DFT results

Fe3Ni (Pm-3n); TM; calculated band gap 0.00 eV
Mg2Cd8S6TeSe3 (Pm); HSEsol; calculated band gap 1.55 eV